Simulation summary

When hexagonal WN2 (tungsten nitride) in P-6m2, hexagonal (+1.2% biaxial strain in the (10-10) plane) is calculated with DFT-r2SCAN, the c lattice constant is 3.940 angstrom, the theoretical density is 12.12 g/cm³, the average distance from each atom to its closest neighbor is 1.651 angstrom, the smallest first-neighbour distance of tungsten is 2.089 angstrom, the maximum distance from W to its first-shell neighbors is 2.105 angstrom and the lattice strain perpendicular to the (10-10) planes is -0.740 %. When unstrained WN2 (phase not stated) is measured, the density is 7.7 g/cm³ (298 K).